Simulation summary

orthorhombic Tb2Nb3Ge4 (Pnma, No. 62) | DFT (r2SCAN) | electron occupation of the 5d subshell per terbium atom 2.3 | E_F-referenced center of mass of the occupied Tb 5d partial DOS -2.40 eV | electron occupation of the 4d subshell per niobium atom 4.3 | E_F-referenced center of mass of the occupied Nb 4d partial DOS -2.00 eV | electron occupation of the 4s subshell per germanium atom 1.3 | E_F-referenced center of mass of the occupied Ge 4s partial DOS -8.94 eV
tetragonal Sc4AsSe4 (I4/m, No. 87) | DFT (r2SCAN) | electron occupation of the 3d subshell per scandium atom 1.8 | electron occupation of the 4s subshell per arsenic atom 1.6 | E_F-referenced center of mass of the occupied As 4s partial DOS -10.76 eV | electron occupation of the 4p subshell per arsenic atom 4.0 | E_F-referenced center of mass of the occupied As 4p partial DOS -2.43 eV | electron occupation of the 4p subshell per selenium atom 4.8
monoclinic Ga4O3(BO3)2 (C2/m, No. 12) | DFT (r2SCAN) | electron occupation of the 2p subshell per oxygen atom 4.9 | occupied O 2p band centre relative to the VBM -2.74 eV
monoclinic Ba2LaBiO6 (P21/c, No. 14) | DFT (r2SCAN) | electron occupation of the 6s subshell per bismuth atom 1.0 | occupied Bi 6s band centre relative to the VBM -7.77 eV | electron occupation of the 6p subshell per bismuth atom 1.1 | occupied Bi 6p band centre relative to the VBM -3.20 eV | electron occupation of the 2p subshell per oxygen atom 5.0 | occupied O 2p band centre relative to the VBM -1.17 eV
YMn4S8 (R-3m) | DFT (r2SCAN) | electron occupation of the 4d subshell per yttrium atom 1.7 | electron occupation of the 3d subshell per manganese atom 5.2 | E_F-referenced center of mass of the occupied Mn 3d partial DOS -3.74 eV | electron occupation of the 3p subshell per sulfur atom 4.7 | E_F-referenced center of mass of the occupied S 3p partial DOS -3.55 eV
triclinic Ta4RuRh5 (P-1, No. 2) | DFT (r2SCAN) | electron occupation of the 5d subshell per tantalum atom 3.8 | E_F-referenced center of mass of the occupied Ta 5d partial DOS -3.22 eV | electron occupation of the 4d subshell per ruthenium atom 7.3 | E_F-referenced center of mass of the occupied Ru 4d partial DOS -2.97 eV | electron occupation of the 4d subshell per rhodium atom 8.2 | E_F-referenced center of mass of the occupied Rh 4d partial DOS -3.29 eV
cubic SrLaAuZn (F-43m, No. 216) | DFT (r2SCAN) | electron occupation of the 5d subshell per lanthanum atom 2.7 | E_F-referenced center of mass of the occupied La 5d partial DOS -1.83 eV | electron occupation of the 4f subshell per lanthanum atom 0.2 | E_F-referenced center of mass of the occupied La 4f partial DOS -1.41 eV | electron occupation of the 5d subshell per gold atom 9.7 | E_F-referenced center of mass of the occupied Au 5d partial DOS -4.60 eV
tetragonal La2MgPt4Si3 (P-4m2, No. 115) | DFT (r2SCAN) | electron occupation of the 5d subshell per lanthanum atom 2.2 | E_F-referenced center of mass of the occupied La 5d partial DOS -2.88 eV | electron occupation of the 4f subshell per lanthanum atom 0.2 | E_F-referenced center of mass of the occupied La 4f partial DOS -2.34 eV | electron occupation of the 5d subshell per platinum atom 9.0 | E_F-referenced center of mass of the occupied Pt 5d partial DOS -4.02 eV